r2SCAN+rVV10 run on a free-standing (101) film of 5 cation layers cut from tetragonal (P42/nmc) Hf0.5Zr0.5O2, indexed on a 3.6 × 3.6 × 5.2 Å cell, Hf and Zr in alternate planes, at -1.5% biaxial strain, bare (remark: not checked against measurements) finished: effective coordination number (ECoN) of cation layer 1 from the positive polar face = 6.4, effective coordination number (ECoN) of cation layer 2 from the positive polar face = 7.2, effective coordination number (ECoN) of cation layer 3 from the positive polar face = 7.1, effective coordination number (ECoN) of cation layer 4 from the positive polar face = 7.2, effective coordination number (ECoN) of cation layer 5 from the positive polar face = 6.4
r2SCAN+rVV10 run on free-standing (112) slab of tetragonal (P42/nmc) HfO2 with 8 cation layers, 3 adsorbed HCl per face per 36 Å² surface unit cell, indices based on a 3.6 × 3.6 × 5.2 Å unit cell (remark: not checked against measurements; it may have no barrier to the lower form; only metastable) finished: cation layer 1 effective coordination number (layers numbered from the surface, mean of top and bottom) = 7.2, cation layer 2 effective coordination number (layers numbered from the surface, mean of top and bottom) = 6.2, cation layer 3 effective coordination number (layers numbered from the surface, mean of top and bottom) = 7.5, cation layer 4 effective coordination number (layers numbered from the surface, mean of top and bottom) = 6.7
r2SCAN+rVV10 run on free-standing (100) slab of monoclinic (P21/c) ZrO2 with 6 cation layers, 1-by-2 cell, both faces clean (remark: not checked against measurements) finished: cation layer 1 effective coordination number (layers numbered from the surface, mean of top and bottom) = 5.2, cation layer 2 effective coordination number (layers numbered from the surface, mean of top and bottom) = 6.7, cation layer 3 effective coordination number (layers numbered from the surface, mean of top and bottom) = 6.7